{"formula": "boundary diffusion of N in hcp Ru along the (101̄2)[12̄10] symmetric tilt boundary", "xc": "DFT-PBEsol", "remark": "the same calculation in r2SCAN missed its lab check", "energy penalty for substitutional occupancy by N relative to its most stable state there [eV]": 1.35, "relative energy of interstitial N, referenced to the most stable N state there [eV]": 0.00}
{"formula": "N diffusion along the coincidence interface of Rh(111) with N-terminated wurtzite AlN(000-1)", "case": "4:3 coincidence cell, rotation angle 30°, AlN strained by -0.1% and -0.1%", "xc": "RPBE", "remark": "the same calculation in r2SCAN missed its lab check; an idealized interface", "energy penalty for substitutional occupancy by N relative to its most stable state there [eV]": 0.00, "relative energy of interstitial N, referenced to the most stable N state there [eV]": 0.20}